Computed values

Compound	Symmetry	Case	Theory	Result
Cd4CaSrSb4	C2/m	(010) surface plane, 9.4 Å film	DFT-PBEsol	surface formation energy 0.53 J m-2
Ga6AlInN8	Cm	-	GFN1-xTB (tight binding)	excess enthalpy over a mechanical mixture of Cm Ga3AlN4 and Cm Ga3InN4 -11.33 meV atom⁻¹